Calculated properties

Compound	Case	Method	Remark	Total electron ionization cross section at 8 eV [Å²]	Total electron ionization cross section at 10 eV [Å²]	Total electron ionization cross section at 12 eV [Å²]	Total electron ionization cross section at 15 eV [Å²]	Total electron ionization cross section at 20 eV [Å²]	Total electron ionization cross section at 30 eV [Å²]
gaseous Zr(NEt2)	name: (diethylamido)zirconium	binary-encounter-Bethe (BEB) theory on G0W0 levels//ωB97X-D3(BJ)	not checked against measurements; a ground state's spin is unsure	2.07	3.88	5.46	7.93	12.3	17.7